Simulation summary

monoclinic zirconium dioxide, (Ta_Zr + Al_Zr) complex, charge -1, spin 1/2, about C1 symmetry, nucleus: Zr with 7 O at 2.06 to 2.34 Å, 3.24 Å from the atom with the most spin | DD-PBE0 on HSE06 geometries (remark: hardly checked against measurements for such a metal; the isotropic part is numerically unsure by about 3 MHz; the isotropic part lacks core polarization) | a_iso(⁹¹Zr) 16.8 MHz